Simulation summary

Q: What does LAK on r2SCAN geometries give for a Zn atom (bonded to 4 O and 1 H; to 4 O without the defect; 2.19 Å from the defect) at an O vacancy holding two H (charge 0; as two H on metals; the missing O was bonded to 1 In, 1 Ga and 2 Zn; nearest metals Ga at 1.8 Å, Zn at 2.1 Å, In at 2.4 Å, Zn at 2.6 Å and Ga at 3.3 Å) in amorphous indium gallium zinc oxide with an atomic ratio of In:Ga:Zn = 1:1:4 (remark: such values missed their lab check; a learned potential made the glass)?
A: The ⁶⁷Zn quadrupole coupling constant (C_Q) is -22.5 MHz.